Calculated properties

optB88-vdW//rev-vdW-DF2 run on reaction SiH3Cl* → SiH2Cl* + H* on Si-terminated PtSi(011) (axes b < a < c) precovered with 4.4 PF3 per nm², surface cell area 1.58 nm² (remark: the same calculation in rev-vdW-DF2 missed its lab check on clean surfaces' barriers; the layer has a lower arrangement that the search missed; counts from the reactant's rearranged layer; the search may have missed a lower arrangement of the layer; any barrier to entering the layer is left out) finished: transition-state energy referenced to the vapour-phase reactant = -0.24 eV
a mean-field microkinetic model on optB88-vdW//rev-vdW-DF2 (worse than guessing on published processes) run on thermal ALD of HfN on Hf/N-terminated HfN(100) from HfCl4, then (CH3)2NNH2, doses: 10 Pa for 2 s then 100 Pa for 10 s, with 5 s purges (remark: this model missed its lab check; the model lacks some of a nitride's states, so a lack of growth may be false; no growth of HfN; that may be false, as this functional puts deposition too far uphill) finished: net Hf atom uptake per ALD cycle at 100 °C = 0.00 atoms/nm², net N atom uptake per ALD cycle at 100 °C = 0.00 atoms/nm², net Hf atom uptake per ALD cycle at 200 °C = 0.00 atoms/nm², net N atom uptake per ALD cycle at 200 °C = 0.00 atoms/nm², net Hf atom uptake per ALD cycle at 300 °C = 0.00 atoms/nm², net N atom uptake per ALD cycle at 300 °C = 0.00 atoms/nm²
r2SCAN+rVV10 run on VN(100), initially unterminated, after 1.5 N/nm² were exchanged for 3 Cl each, 0.67 nm² surface cell (remark: its electronic state is in doubt) finished: mean Bader charge per added chlorine atom bonded to 1 V = -0.56 e, d(Cl-V), mean for added Cl bonded to 1 V = 2.231 Å
transition-state theory on PBEsol with r2SCAN+rVV10's prefactor run on Cu/Pt(100) (single adatom) (remark: the same calculation in r2SCAN+rVV10 missed its lab check on barriers; the prefactor is assumed, and may be tenfold off) finished: per-path rate constant for adatom exchange with a surface atom at 25 °C = 0.0010 s⁻¹, per-path rate constant for adatom exchange with a surface atom at 100 °C = 1.4 s⁻¹, per-path rate constant for adatom exchange with a surface atom at 250 °C = 5100 s⁻¹, per-path rate constant for adatom exchange with a surface atom at 400 °C = 490000 s⁻¹
DD-PBE0 on HSE06 geometries run on monoclinic HfO2 (P21/c), pair made of a Ti substitutional on Hf and an O interstitial, charge -1, spin 1/2, about C1 symmetry, nucleus: Hf with 8 O at 2.06 to 2.31 Å, 2.18 Å from the atom with the most spin (remark: this charge is never the stable one) finished: ∫(ρ↑ − ρ↓) dV over the atom's Voronoi cell = -0.012 electrons
r2SCAN on r2SCAN+rVV10 geometries run on a-Nb2O5, reaction Nb-O + H2 → Nb-H + H-O of one molecule with one Nb-O bond, breaking one 1.88 Å bond picked so that both TS and product lie low in energy, where the target Nb has 5 bonds to O and the outgoing O has 2 to Nb meeting at 99° (remark: not checked against measurements; a learned potential made the glass; the search is unsure in glasses with a metal) finished: energy of the unreacted molecule adjacent to the bond vs. the isolated molecule and guest-free glass = 0.59 eV
HSE run on h-BN (P63/mmc), N on B's site next to a vacancy of B, at the measured lattice, charge +1, spin 1, about C2v symmetry, nucleus: N with 3 B at 1.42 to 1.44 Å, 2.91 Å from the atom with the most spin, mean of 2 alike finished: ¹⁴N principal hyperfine coupling constant (smallest in magnitude) = -0.13 MHz, intermediate-magnitude principal value of the ¹⁴N hyperfine tensor = -0.37 MHz, ¹⁴N hyperfine A-tensor eigenvalue with the largest absolute value = 1.81 MHz, core-polarization correction to the ¹⁴N Fermi-contact hyperfine coupling = -0.73 MHz
PBEsol at r2SCAN's lattice run on C (Fd-3m), pair made of a C interstitial and a C interstitial, q = 0, point group C1 (remark: the defect has a further local mode, which wasn't calculated) finished: minimum C-C bond distance at the defect site = 1.292 Å, C–C interatomic distance ranked 4th shortest at the defect = 1.384 Å